{"compound": "orthorhombic LaGd₂Mg₃Ir₂Pt", "space_group": "No. 38", "method": "r2SCAN", "Drude plasma frequency [eV]": 2.40, "rms electron group velocity at EF [×10⁵ m/s]": 2.99, "electrical resistivity times electron MFP [×10⁻¹⁶ Ω m²]": 27.6, "lowest Drude plasma frequency [eV]": 1.89, "maximum Drude plasma frequency [eV]": 3.17, "product of bulk resistivity and mean free path (ρ0λ) along the optimal axis [×10⁻¹⁶ Ω m²]": 16.1}
{"compound": "rhombohedral CaSn₂P₂", "space_group": "No. 166", "method": "r2SCAN+rVV10", "partial DOS of Ca 3d states at EF per eV and Ca atom": 0.044, "partial DOS of Sn 5s states at EF per eV and Sn atom": 0.034, "partial DOS of Sn 5p states at EF per eV and Sn atom": 0.047, "partial DOS of P 3p states at EF per eV and P atom": 0.051}
{"compound": "monoclinic Ca₃AlP₃", "space_group": "No. 14", "method": "r2SCAN", "effective mass of electrons [m_0]": 0.65}
{"compound": "trigonal RbMnSbCl₆", "space_group": "No. 149", "method": "r2SCAN+U+rVV10", "maximum integrated spin magnetization within an atomic sphere [μ_B]": 4.50}
{"compound": "monoclinic Ba₂PtCu", "space_group": "No. 11", "method": "r2SCAN", "real part of the dielectric constant at a wavelength of 633 nm": -0.95, "dielectric loss factor ε″ at 633 nm wavelength": 12}
{"compound": "tetragonal Zr₂Pt₄AlSi₃", "space_group": "No. 115", "method": "r2SCAN", "unscreened Drude plasma energy [eV]": 2.65, "lowest of the three principal unscreened plasma energies [eV]": 2.60, "lowest plasmon energy [eV]": 19.76, "solar absorptance of an opaque sample [%]": 49, "visible light transmittance of a 10 nm film [%]": 23, "width of the photon-energy range with hyperbolic dispersion [eV]": 0.00}
{"compound": "tetragonal In₄SnBr₆", "space_group": "No. 128", "method": "r2SCAN+rVV10", "E_f [eV/atom]": -0.7}
{"compound": "orthorhombic AgGe₂SbTe₄", "space_group": "No. 42", "method": "r2SCAN+rVV10", "ε″ (interband, 0.5 eV)": 15, "ε″ (interband, 0.75 eV)": 24, "ε″ (interband, 1 eV)": 25, "ε″ (interband, 1.25 eV)": 42, "ε″ (interband, 1.5 eV)": 66, "ε″ (interband, 2 eV)": 48}